DFT results

hexagonal KHfAsCl$_2$ (No. 187) was studied in r²SCAN, where its hole effective mass (harmonic mean over directions) equals 1.981 m_e. Within PBE+D3(BJ), monoclinic WMo$_4$S$_{10}$ (No. 8) is found to have a hole effective mass (harmonic mean over directions) of 0.687 m_e. hexagonal CdZnSe$_2$ (No. 186) was studied in LDA+U, where its hole effective mass (harmonic mean over directions) equals 0.160 m_e. Within GGA-PBEsol, tetragonal K$_2$Zn$_6$O$_7$ (No. 136) (-2.4% biaxial strain in the (001) plane, other dimensions held) (remark: doubtful) is found to have a hole effective mass (harmonic mean over directions) of 1.125 m_e. trigonal Mg$_3$Zn$_5$O$_8$ (No. 156) (-1% biaxial strain in the (11-20) plane) was studied in GGA-PBEsol, where its hole effective mass (harmonic mean over directions) equals 0.775 m_e, its strain energy per atom equals 1.406 meV/atom and its mean biaxial stress (tension positive) equals -1.707 GPa. Within GGA-PBE, monoclinic LaLi$_2$GaO$_4$ (No. 12) (at 10 GPa) (remark: doubtful) is found to have a hole effective mass (harmonic mean over directions) of 2.634 m_e. monoclinic ScCu$_2$InO$_4$ (No. 12) (-1.5% uniaxial strain along [001]) was studied in r²SCAN (remark: doubtful), where its hole effective mass (harmonic mean over directions) equals 3.147 m_e. Within GGA-PBE, orthorhombic BaSrZrPbO$_6$ (No. 47) (remark: doubtful) is found to have a hole effective mass (harmonic mean over directions) of 1.187 m_e. Within DFT-LDA, α-germanium monoselenide (No. 62) (-1.5% uniaxial strain along [001]) (remark: doubtful: the gap is so narrow that the bands may be inverted) is found to have a hole effective mass (harmonic mean over directions) of 0.243 m_e. Within BLYP, rhombohedral YSc$_3$Ga$_3$N$_7$ (No. 160) (on the lattice of YSc3In3N7) is found to have a hole effective mass (harmonic mean over directions) of 0.633 m_e. Within vdW-DF-C09, orthorhombic Ge$_2$N$_2$O (No. 36) (-0.5% uniaxial strain along [001]) is found to have a hole effective mass (harmonic mean over directions) of 1.540 m_e, a strain energy per atom of 0.206 meV/atom and a tension-positive uniaxial stress of -1.024 GPa. Within PBE+U+D3(BJ)-ATM, tetragonal Ce$_3$ZrO$_8$ (No. 123) (remark: doubtful) is found to have a hole effective mass (harmonic mean over directions) of 1.466 m_e. tetragonal KLaZr$_2$O$_6$ (No. 121) (+2.4% biaxial strain in the (001) plane) was studied in GGA-PBEsol, where its hole effective mass (harmonic mean over directions) equals 1.327 m_e, its strain energy per atom equals 13.15 meV/atom and its mean biaxial stress (tension positive) equals 6.444 GPa. Within r²SCAN, ScPtSb (F-43m) (on the lattice of ScNiSb) is found to have a hole effective mass (harmonic mean over directions) of 0.277 m_e, an arithmetic mean of the Voigt and Reuss shear moduli of 78.03 GPa, a Hill-averaged Young's modulus of 209.3 GPa, a C11 of 306.5 GPa and a C12 of 175.7 GPa. Sr2HfSnO6 (Fm-3m) was studied in GGA-PBE, where its hole effective mass (harmonic mean over directions) equals 1.240 m_e. Within GGA-PBEsol, rhombohedral magnesium metasilicate (MgSiO$_3$) (No. 155) is found to have a hole effective mass (harmonic mean over directions) of 2.696 m_e, an arithmetic mean of the Voigt and Reuss shear moduli of 129.1 GPa, a Hill-averaged Young's modulus of 323.0 GPa, a C11 of 378.3 GPa and a C12 of 150.0 GPa. In the lab, MgSiO3 (bridgmanite, Pnma) shows a shear modulus of 184.2 GPa. In the lab, MgSiO3 (phase not stated) shows a Young's modulus of 90 GPa (ceramic).